DFT results

We ran HSE06 hybrid DFT on ZnIrBa2O6 [Fm-3m] (at 6 gigapascals) (remark: not the ground state) and found that its theoretical band gap is 1.5 eV.
When MoW5 [P4/mmm] (in the unit cell of Nb5Mo) is calculated with DFT (PBEsol), the resistivity at 300 K is 8 μΩ cm.